{"compound": "IrGe", "space_group": "Pnma", "system": "(110) slab, 7.5 Å film", "method": "DFT-PBEsol", "work function Φ [eV]": 4.82}
{"compound": "In3P2As", "space_group": "Cc", "system": "(010) slab, 6.3 Å film", "method": "DFT-PBEsol", "surface energy [J/m²]": 0.66}
{"compound": "Au2Ag3In2", "space_group": "C2/m", "system": "(100) slab, 9.6 Å film", "method": "r2SCAN+SOC", "remark": "doubtful: it includes the strain energy of another functional's geometry", "surface energy [J/m²]": 0.78}
{"compound": "HfZrMoZn", "space_group": "F-43m", "system": "(110) slab, 4.7 Å film", "method": "HSEsol+SOC", "calculated energy gap [eV]": 0.00}
{"compound": "NbAgIn2", "space_group": "P4/mmm", "system": "Cu substituting for Ag, 1 in 8", "method": "DFT-PBEsol", "D(E) averaged from about 0.4 eV below to about 0.4 eV above EF [states/eV per atom]": 0.389}
{"compound": "pyrochlore lutetium dititanate", "method": "DFT-PBEsol", "E_onset (α = 10 μm⁻¹) [eV]": 3.057, "589 nm reflectivity [%]": 19.92, "RI at 589 nm": 2.612, "absorption index k at 589 nm": 0.000, "RI at 193 nm": 2.909}
{"compound": "Sc3Se", "space_group": "Cmcm", "system": "(001) slab, 12.7 Å film", "method": "DFT-r2SCAN", "surface energy [J/m²]": 1.50}
{"compound": "Cs2AgNbS4", "space_group": "Fddd", "method": "DFT (LDA)", "remark": "doubtful: it includes the strain energy of another functional's geometry", "E_form [eV atom⁻¹]": -1.19}
{"compound": "CoAg", "space_group": "P3m1", "system": "(11-20) slab, 6.7 Å film", "method": "DFT-HSE06", "remark": "doubtful: it includes the strain energy of another functional's geometry", "surface energy [J/m²]": 1.07}
{"compound": "ScMnAsO", "space_group": "P4/nmm", "system": "Hf incorporated on the Sc sublattice, 1 in 8", "method": "DFT-HSE06", "remark": "doubtful: it includes the strain energy of another functional's geometry", "ΔE_sub [eV]": 0.67}
{"compound": "Mg5ZnGa4", "space_group": "P4/mmm", "system": "(110) slab, 9.3 Å film", "method": "DFT-HSE06", "calculated energy gap [eV]": 0.00}
{"compound": "Pt3PdSe8", "space_group": "R-3m", "system": "atomically thin sheet, 1 layer", "method": "HSE06+D3(BJ)", "calculated direct band gap [eV]": 1.764}